gas-phase reaction SiCl3(NH2) → SiCl2(NH2) + Cl | PBE0-D3(BJ) | Si-Cl distance to the leaving ligand in the reactant 2.043 Å | total Wiberg-Mayer bond order to the leaving ligand 0.86 | relaxed force constant of the bond that breaks 280 N/m | Bader charge on the leaving ligand in the reactant -0.76 e | electronic dissociation energy to unrelaxed fragments 460 kJ/mol
gas-phase reaction SiCl3Br → SiCl2Br + Cl | PBE0-D3(BJ) | Si-Cl distance to the leaving ligand in the reactant 2.024 Å | total Wiberg-Mayer bond order to the leaving ligand 0.90 | relaxed force constant of the bond that breaks 304 N/m | Bader charge on the leaving ligand in the reactant -0.74 e | electronic dissociation energy to unrelaxed fragments 444 kJ/mol